Simulation summary

## CdSe3Zn2 in Cc, no. 9
r²SCAN+rVV10 results
∂Eg/∂p: 54.7 meV/GPa
computed band-gap deformation potential dE_g/d ln V: -3.43 eV
computed aV (lowest direct gap): -3.43 eV
B: 62.7 GPa

## C10H10CaO8S2 in P-1
r²SCAN+rVV10 results
∂Eg/∂p: -72.9 meV/GPa
computed band-gap deformation potential dE_g/d ln V: 1.76 eV
computed aV (lowest direct gap): 1.76 eV
B: 24.1 GPa

## ordered Mg0.8Cd0.2Se in P3m1, no. 156
r²SCAN+rVV10 results
∂Eg/∂p: 48.5 meV/GPa
computed band-gap deformation potential dE_g/d ln V: -2.49 eV
computed aV (lowest direct gap): -2.49 eV
B: 51.2 GPa

## CuC4N2H4Cl2 in C2/m, no. 12
r²SCAN+rVV10 results
∂Eg/∂p: -31.5 meV/GPa
computed band-gap deformation potential dE_g/d ln V: 0.70 eV
computed aV (lowest direct gap): 0.55 eV
relative change in magnetic moment per unit volumetric strain, (dM/M)/(dV/V): 0.13
B: 22.2 GPa

## Bi25FeO39 in P1, no. 1
r²SCAN+U results
∂Eg/∂p: -48.4 meV/GPa
computed band-gap deformation potential dE_g/d ln V: 2.33 eV
relative change in magnetic moment per unit volumetric strain, (dM/M)/(dV/V): 0.00
B: 48.2 GPa

## γ-AsNaSe2 in Pc, no. 7
r²SCAN+rVV10 results
∂Eg/∂p: -123 meV/GPa
computed band-gap deformation potential dE_g/d ln V: 2.57 eV
computed aV (lowest direct gap): 2.57 eV
B: 21.0 GPa

## Cu3ErO8Pb2Sr2 in P4/mmm, no. 123
DFT-r2SCAN results
remark: 4f levels left out; 4f moments left out
∂Eg/∂p: -1.5 meV/GPa
computed band-gap deformation potential dE_g/d ln V: 0.17 eV
computed aV (lowest direct gap): -3.30 eV
relative change in magnetic moment per unit volumetric strain, (dM/M)/(dV/V): 0.28
B: 114 GPa

## CsP2S7Sc in C2, no. 5
r²SCAN+rVV10 results
∂Eg/∂p: -8.6 meV/GPa
computed band-gap deformation potential dE_g/d ln V: 0.15 eV
computed aV (lowest direct gap): 0.15 eV
B: 17.5 GPa

## Au2P2Se6Tl2 in C2/m, no. 12
r²SCAN+rVV10 results
∂Eg/∂p: -67.1 meV/GPa
computed band-gap deformation potential dE_g/d ln V: 1.91 eV
computed aV (lowest direct gap): 0.82 eV
B: 28.5 GPa

## AlCa2InSe5 in Cmc2_1, no. 36
r²SCAN+rVV10 results
∂Eg/∂p: 19.4 meV/GPa
computed band-gap deformation potential dE_g/d ln V: -0.87 eV
computed aV (lowest direct gap): -2.23 eV
B: 45.2 GPa

## Ga10O20PdSr3 in C2/m, no. 12
DFT-r2SCAN results
∂Eg/∂p: -18.8 meV/GPa
computed band-gap deformation potential dE_g/d ln V: 1.99 eV
computed aV (lowest direct gap): 2.19 eV
B: 106 GPa

## Y2Ge2O7 in P43212
DFT-r2SCAN results
∂Eg/∂p: 37.6 meV/GPa
computed band-gap deformation potential dE_g/d ln V: -5.55 eV
computed aV (lowest direct gap): -5.55 eV
B: 148 GPa

## Ca3Al2Si3O12 in Ia-3d
DFT-r2SCAN results
∂Eg/∂p: 41.7 meV/GPa
computed band-gap deformation potential dE_g/d ln V: -7.13 eV
computed aV (lowest direct gap): -7.13 eV
B: 171 GPa
measured: bulk modulus 166.9 GPa (grossular, 298 K, isothermal, Reuss, from equation of state)

## Al5La3S12 in Ia-3d, no. 230
DFT-r2SCAN results
∂Eg/∂p: -4.1 meV/GPa
computed band-gap deformation potential dE_g/d ln V: 0.33 eV
computed aV (lowest direct gap): 0.33 eV
B: 79.9 GPa

## CaSnI4 in C2/m
r²SCAN+rVV10 results
∂Eg/∂p: -114 meV/GPa
computed band-gap deformation potential dE_g/d ln V: 1.60 eV
computed aV (lowest direct gap): 1.54 eV
B: 14.1 GPa

## SrTa2O6 in Pnma
DFT-r2SCAN results
∂Eg/∂p: 29.2 meV/GPa
computed band-gap deformation potential dE_g/d ln V: -4.00 eV
computed aV (lowest direct gap): -4.00 eV
B: 137 GPa

## C6H16O4SSn in P-1
r²SCAN+rVV10 results
∂Eg/∂p: 121 meV/GPa
computed band-gap deformation potential dE_g/d ln V: -1.39 eV
computed aV (lowest direct gap): -1.10 eV
B: 11.5 GPa

## vanadium dioxide fluoride in P1, no. 1
DFT-r2SCAN results
∂Eg/∂p: 52.8 meV/GPa
computed band-gap deformation potential dE_g/d ln V: -1.13 eV
computed aV (lowest direct gap): -1.39 eV
B: 21.5 GPa

## CuO9P3 in Cc, no. 9
DFT-r2SCAN results
∂Eg/∂p: 32.2 meV/GPa
computed band-gap deformation potential dE_g/d ln V: -2.17 eV
relative change in magnetic moment per unit volumetric strain, (dM/M)/(dV/V): 0.02
B: 67.6 GPa

## alpha-sodium ferrite
r²SCAN+U results
∂Eg/∂p: -10.5 meV/GPa
computed band-gap deformation potential dE_g/d ln V: 1.32 eV
computed aV (lowest direct gap): 1.04 eV
relative change in magnetic moment per unit volumetric strain, (dM/M)/(dV/V): 0.01
B: 126 GPa

## N2O3Zr3 in Cmcm, no. 63
DFT-r2SCAN results
∂Eg/∂p: 6.8 meV/GPa
computed band-gap deformation potential dE_g/d ln V: -1.24 eV
computed aV (lowest direct gap): -1.93 eV
B: 183 GPa

## In2CrSbO8 in Cmmm
r²SCAN+U results
∂Eg/∂p: 16.0 meV/GPa
computed band-gap deformation potential dE_g/d ln V: -3.07 eV
computed aV (lowest direct gap): -3.77 eV
relative change in magnetic moment per unit volumetric strain, (dM/M)/(dV/V): 1.63
B: 192 GPa

## Cl6Cs2InK in Fm-3m, no. 225
r²SCAN+rVV10 results
∂Eg/∂p: 152 meV/GPa
computed band-gap deformation potential dE_g/d ln V: -3.43 eV
computed aV (lowest direct gap): -3.43 eV
B: 22.5 GPa

## caesium hexafluoroaluminate in R-3, no. 148
DFT-r2SCAN results
∂Eg/∂p: 187 meV/GPa
computed band-gap deformation potential dE_g/d ln V: -7.00 eV
computed aV (lowest direct gap): -7.31 eV
B: 37.4 GPa